Task: estimate the r2SCAN+rVV10 result for AlEt3 adsorbed on bare Ti(0001) (not dissociated, surface concentration 0.84E14 cm-2) (remark: the slab's magnetism is unchecked; the slab's magnetism is probably much exaggerated; at best metastable, as a reacted form is lower in r2SCAN+rVV10).
Answer: work function change on adsorption -0.29 eV and magnitude of the adsorbate's Hirshfeld spin moment 0.46 μB

Task: estimate the rev-vdW-DF2 result for ScCl adsorbed on the N-precovered (12.1 nm⁻²), Al/Sc-terminated Al3Sc(111) surface (1.16 nm² of surface per periodic cell) (remark: the surface itself rearranges; the layer has a lower arrangement that the search missed; may include a further rebuilding of the surface).
Answer: work function change on adsorption -0.29 eV and highest harmonic wavenumber of the adsorbate 374 cm-1

Task: estimate the r2SCAN+rVV10 result for Si2H6 on unpassivated NiAl(110) (not dissociated, surface concentration 1.08E14 cm-2) (remark: partly dissociated, with a bond stretched by over 18%).
Answer: work function change on adsorption -0.24 eV

Task: estimate the rev-vdW-DF2 result for Al(N(CH3)2)3F adsorbed on Al-terminated Al3Ta(110).
Answer: work function change on adsorption (one adsorbate per 1.86 nm²) -0.34 eV and highest harmonic wavenumber of the adsorbate 3065 cm-1

Q: What does r2SCAN+rVV10 give for AlMe3 adsorbed on bare WC(0001), ending in W (not dissociated, surface concentration 1.14E14 cm-2) (remark: at best metastable, as a reacted form is lower in r2SCAN+rVV10)?
A: The work function change on adsorption is -0.89 eV.

Q: What does r2SCAN+rVV10 give for BCl3 adsorbed on the clean Al(111) surface (not dissociated, surface concentration 0.91E14 cm-2)?
A: The work function change on adsorption is 0.49 eV.

Q: What does r2SCAN+rVV10 give for Si2H6 on Ru(0001) precovered with 0.25 ML O in hcp sites, (2×2) cell (coverage 0.99 per nm², reacted: split into 2 × SiH2 (on O and Ru) and 2 × H (on Ru), 2 Si-H and 1 Si-Si bonds opened)?
A: The work function change on adsorption is -0.39 eV.

Q: What does rev-vdW-DF2 give for Ti(cyclo[CCHCHCHCHCH]) adsorbed on Si/Ti-terminated Ti5Si3(0001) (remark: the program warned about an electronic state)?
A: The work function change on adsorption (one adsorbate per 1.44 nm²) is -0.54 eV and the highest harmonic wavenumber of the adsorbate is 3095 cm-1.